Computed values

Pt_Si–H complex near the Si(001)/SiO2 interface, 3.6 Å into the Si from interface 1 | HSE06 (remark: one site in one model; this method missed its lab check) | Fermi-contact term A_iso for Pt-195, atom of highest spin density, q = 0 -303.8 MHz
a Ge dangling bond (backed by three Ge) with added H near the interface of GeO2 on Ge(110), 0.9 Å into the Ge from interface 1 | HISS (remark: one site in one model; shallow levels aren't counted; a lower structure may be missing) | single stable charge state over the full range of E_F in the Ge gap 0.00 e
reaction Al(CH3)2Cl* → Al(CH3)Cl* + CH3* on Al-terminated RuAl(100) precovered with 2.5 acac per nm², 1.61 nm² cell, acac: acetylacetonate | optB88-vdW//rev-vdW-DF2 (remark: the same calculation in rev-vdW-DF2 missed its lab check on clean surfaces' barriers; the saddle has no imaginary mode on a rigid slab; any barrier to entering the layer is left out) | E_a,app (from the gas-phase reactant) -0.94 eV
TiN/o-HfO2/TiN stack in short circuit ((001)-oriented Pca2_1 film, Ti-terminated (111) electrodes), 8 cation planes thick, rock-salt TiN strained to fit the film, abrupt single-domain model, polarization counted from cubic fluorite, with 1/2 O removed and 1/2 F added for each outermost cation at its top interface, polarized away from the top interface | spin-polarized r2SCAN+rVV10 on geometries relaxed without spin (remark: not checked against measurements; includes any change in the interface's reconstruction) | energy change from the stoichiometric interface (relative to O2 and F2 at 0 K, uncorrected) 0.92 eV per O replaced
wurtzite gallium(III) nitride, defect pair of lithium incorporated on the gallium sublattice and manganese incorporated on the gallium sublattice, charge -2, spin 2, about Cs symmetry, nucleus: Ga with 4 N at 1.89 to 1.96 Å, 3.15 Å from the atom with the most spin, mean of 2 alike | PBEsol on HSE06 geometries | C_Q(⁶⁹Ga) -14.4 MHz | atomic spin population (Voronoi partitioning) 0.021 electrons
RuCl4 adsorbed on Ru(0001) precovered with 15.7 Zn per nm², 1.02 nm² cell | r2SCAN+rVV10//rev-vdW-DF2 (remark: the same calculation in rev-vdW-DF2 missed its lab check on clean surfaces; it may split as it lands; may be bound too weakly, as this method favours another spin) | shift in adsorption energy vs. the clean surface (positive if weaker) 2.32 eV
Hf(N(CH3)2)3 adsorbed on Si-terminated HfSi(210) (axes b < c < a) | rev-vdW-DF2 | net Bader charge of the adsorbate 0.09 e | adsorption-induced work function change at a coverage of one adsorbate per 2.14 nm² -0.81 eV | largest harmonic frequency of the adsorbed species 3022 1/cm
wurtzite AlN in P63mc, B on Al's site next to Hf on Al's site, in its lowest form at each charge | DD-r2SCAN (remark: not checked against measurements) | charge-state transition level (+/0) referenced to the VBM 5.19 eV | pressure dependence of the (+1/0) level above E_V, d(E_T − E_V)/dP 6 meV/GPa | pressure coefficient of E_C − ε(+1/0) 38 meV/GPa
vanadium aluminum carbide (V2AlC) in P63/mmc, iridium at an interstitial site | r2SCAN (remark: not checked against measurements) | solution energy of Ir relative to bulk Ir 2.32 eV
In-Ga-Zn oxide (amorphous, 1:3:6 metal atomic ratio), O atom (bonded to 1 In and 2 Ga; 3.26 Å from the defect) at an O vacancy with one H 2.9 Å away (charge -1; as H on metal; the missing O was bonded to 1 Ga and 3 Zn; the metals nearest to the vacant site are Zn at 1.7 Å, Ga at 1.7 Å, Zn at 1.7 Å, Zn at 2.6 Å and Zn at 2.9 Å) | r2SCAN (remark: not checked against measurements; a learned potential made the glass; metals trap two of the electrons, and in HSE06 such forms are almost never as stable as charge +1; without the cell's charged background, about 0.2 eV higher per unit of positive charge; with the core hole its sign may differ) | O 1s binding energy shift in the initial-state approximation, relative to the O mean in the pristine film -0.32 eV | ΔE_B(O 1s, initial state) with respect to the same site in the defect-free cell -0.21 eV
fluorinated monoclinic HfO2(001), with 7.6 bridging F per nm², O atom (bonded to C, and to Hf of the surface; accepting an H bond from O) of intact adsorbed hexafluoroacetylacetone (enol), coverage 0.95 per nm² | HSE06 ΔSCF on r2SCAN+rVV10 geometries (remark: not checked against measurements; one of several forms of this termination; the surface is metastable, as it has a lower form; at best metastable, as a reacted form is lower) | ΔE_B(O 1s) vs. O bonded to C in gas-phase Hhfac -1.64 eV
ZB gallium(III) arsenide, defect pair of a gallium antisite on the arsenic site and a gallium antisite on the arsenic site, charge +1, spin 1/2, about Cs symmetry, nucleus: As with 4 Ga at 2.44 to 2.47 Å, 4.18 Å from the atom with the most spin, mean of 2 alike | HSE06 (remark: the ground state is unsure) | C_Q(⁷⁵As) 18.2 MHz | quadrupole asymmetry parameter 0.16 | atomic spin population (Voronoi partitioning) 0.049 electrons | s-projected spin magnetization within the atom's PAW sphere 0.001 electrons | PAW-sphere p spin population of the atom 0.027 electrons | N_d↑ − N_d↓ in the atom's PAW sphere 0.001 electrons
In-Ga-Zn oxide (amorphous, 2:1:2 metal atomic ratio), O atom (bonded to 3 In; 3.07 Å from the defect) at an O vacancy holding one H (charge +1; as H on metal; the missing O was bonded to 1 Ga and 3 Zn; nearest metals Zn at 2.0 Å, Zn at 2.2 Å, Ga at 2.3 Å, Zn at 2.7 Å and Zn at 3.3 Å) | LAK on r2SCAN geometries (remark: such values missed their lab check; a learned potential made the glass) | ¹⁷O quadrupole coupling constant (C_Q) 2.45 MHz
gaseous Pd(OH)(Me-amd)⁺, doublet, cation of: (N,N'-dimethylacetamidinato)(hydroxo)palladium | B2GP-PLYP-D3(BJ)//ωB97X-D3(BJ) | electronic energy of the quartet relative to the doublet 0.63 eV
monoclinic zirconium oxide in P21/c, defect pair of scandium incorporated on the zirconium sublattice and titanium incorporated on the zirconium sublattice, charge 0, spin 1/2, about C1 symmetry, nucleus: O with 3 Zr at 2.06 to 2.23 Å, 2.59 Å from the atom with the most spin | PBEsol on HSE06 geometries (remark: a lower, rearranged state exists) | ¹⁷O Fermi contact term -11.2 MHz | axial component of the ¹⁷O hyperfine tensor, (A∥ − A_iso)/2 -18.9 MHz | ¹⁷O quadrupolar coupling constant C_Q -2.15 MHz | atomic spin population (Voronoi partitioning) 0.122 electrons
complexation of [Sn(H2O)5]²⁺ by C10H12N2O8⁴⁻ in aqueous solution, forming [Sn(C10H12N2O8)]²⁻ and releasing 5 H2O, ligand, in any protonation state: ethylenediaminetetraacetate | PBE0-D3(BJ)/SMD//B3LYP-D4 with 12 explicit outer waters (remark: the same calculation in ωB97M-V/SMD missed its lab check; the method's mean absolute error on like measurements is 3.3 log units) | binding constant expressed as log10 K at 25 °C 31.5
OH-terminated α-cristobalite SiO2(101) with 4.9 single Si-OH groups per nm², band of the O-H stretch of OH bonded to Si (one mode per cell) at the reacting site before the step O-SiMe3* + GaMe3 → O-GaMe2* + SiMe4 (earlier: SiMe3(NMe2) binds at O-H and loses NMe2 as HNMe2), 1.6 nm² cell | PBEsol (remark: not checked against measurements; rough, from few k-points) | infrared band strength per cell, summed over the two in-plane axes 250 km/mol
Ga7AlAs8 in F-43m, Pb on Ga's site, an ordered alloy, on the 4a site with 4 As neighbours at a mean 2.46 Å | r2SCAN with HSE06 band edges (remark: this method missed its lab check on levels) | zero-phonon line (ZPL) for hole capture at q = 0 1.27 eV | Franck–Condon relaxation energy on hole trapping by the 0 charge state 0.14 eV | mean phonon energy E_ph for capture of a hole by the 0 charge state 24 meV | HR factor S, lower limit (h⁺ capture, charge state 0) 5.7 | classical activation barrier to radiationless hole capture at a centre of charge 0 2.31 eV | FWHM at 300 K of the luminescence from hole capture by a centre of charge 0 0.21 eV
intermediate of the gas-phase ligand exchange Ni(CH2CHCH2)Cp + Al(N(CH3)2)3 → Ni(N(CH3)2)Cp + Al(CH2CHCH2)(N(CH3)2)2, singlet, with both the old and the new bonds | PW6B95-D3(BJ)//ωB97X-D3(BJ) (remark: not checked against measurements) | ΔH_298 with respect to the isolated reactants -61.9 kJ/mol
layered hexagonal Al0.75Sc0.25N held planar, containing substitutional oxygen on 6.25% of anion sites compensated by vacancies on 2.08% of cation sites, clamped to the wurtzite phase's (0001) plane at -2% biaxial strain, one quasi-random Al35Sc12N45O3 cell | HSE06 on r2SCAN+rVV10 geometries (remark: this method missed its lab check) | calculated bandgap energy (counting any defect levels) 3.12 eV
Ir(111) with a (2×2) O adlayer at quarter-monolayer coverage in fcc hollows, band of the skeletal bend at CH bonded to two C and Ir (the 4th highest in wavenumber of 4 such; 2 modes per cell) at the reacting site after the step RuCp2 → Ru(C5H5)* + C5H5*, 1.0 nm² cell | r2SCAN+rVV10 (remark: not checked against measurements; the product may have lower forms) | I_IR per cell (E ⊥ surface) 0.0 km/mol
glassy La2Si2O7, reaction La-O + CH3OH → La-OCH3 + H-O of one molecule with one La-O bond, at one 2.36 Å bond picked for a low transition state, with the attacked La bonded to 6 O, and the leaving O to 1 Si and 2 La at angles of 101° and 165° to the bond | PBE0-D3(BJ) on r2SCAN+rVV10 geometries (remark: barely checked against measurements; a learned potential made the glass; other bonds change too; probably about 0.2 eV too low, to judge by coupled cluster on molecules; the search is unsure in glasses with a metal) | transition-state energy relative to the gas-phase molecule and pristine glass -0.55 eV | E_a (from the molecule's lowest state next to the bond) 0.46 eV
non-crystalline In2O3, O atom (bonded to 3 In; 2.77 Å from the defect) at interstitial H (charge -1; as H on metal; nearest metals In at 1.9 Å, In at 2.1 Å, In at 2.9 Å, In at 3.3 Å and In at 3.4 Å) | HSE06 on r2SCAN geometries (remark: such values missed their lab check; a learned potential made the glass; usually not the lowest form at this charge) | ¹⁷O quadrupole coupling constant (C_Q) 5.27 MHz
clean W(110) single-crystal surface, ordered monolayer of the carboxylic acid C8H8O2 (R-COOH → RCOO* + ½ H2, R = benzyl), 4.04 molecules per nm², 2 per cell | optB88-vdW on rev-vdW-DF2 geometries (remark: not checked against measurements; noisy by about 0.05 eV) | surface work function prior to functionalisation 5.06 eV